DFT results

- tetragonal (P4mm) KNbO3(001) sandwiched between short-circuited Rh(001) electrodes, thickness 16 cation planes, NbO2 at the lower interface and KO at the upper, fcc Rh at the film's in-plane lattice constant, abrupt interfaces, one domain, P↑ pointing at the top interface, planes counted from the bottom, the interface P points away from: r2SCAN+rVV10 (remark: not checked against measurements) mean QTAIM charge of the cations in cation plane 7 2.85 e, mean QTAIM charge of the cations in cation plane 8 0.83 e, mean QTAIM charge of the cations in cation plane 9 2.85 e, mean QTAIM charge of the cations in cation plane 10 0.83 e, mean QTAIM charge of the cations in cation plane 11 2.85 e, mean QTAIM charge of the cations in cation plane 12 0.83 e
- polar Pca2_1 HfO2(001) slab between the (110) faces of two tungsten electrodes shorted together, 8 cation planes thick, bcc W strained to fit the film, abrupt single-domain model, polarization counted from cubic fluorite, with 1/2 H added for each outermost cation at its top interface, polarized toward the top interface, planes counted from the interface that the polarization points away from: r2SCAN+rVV10 (remark: not checked against measurements) mean QTAIM charge of the cations in cation plane 7 2.65 e, mean QTAIM charge of the cations in cation plane 8 2.35 e